formula, system, theory, remark, width (standard deviation) of the distribution of initial-state 1s shifts over oxygen atoms [eV], "min. O 1s ΔEB (initial state, vs. mean) [eV]", "maximum ΔEB(O 1s) (initial-state, relative to the atoms' mean) [eV]"
amorphous phase of InGaZnO₄ (3 K/ps quench), "96 O atoms, non-defective cell, melt-quench realization 2", DFT-r2SCAN, not checked against measurements; a learned potential made the glass, 0.36, -0.70, 0.99
amorphous oxide of In and Zn in the atomic ratio 1:1, "90 O atoms, non-defective cell, melt-quench realization 4", DFT-r2SCAN, not checked against measurements; a learned potential made the glass, 0.32, -0.99, 0.67
amorphous In-Ga-Zn-O (In:Ga:Zn = 1:1:2), "90 O atoms, non-defective cell, melt-quench realization 5", DFT-r2SCAN, not checked against measurements; a learned potential made the glass, 0.36, -0.75, 0.72
amorphous In-Ga-Zn oxide (In:Ga:Zn = 3:2:1), "102 O atoms, defect-free, quenched sample 2", DFT-r2SCAN, not checked against measurements; a learned potential made the glass, 0.40, -0.88, 0.97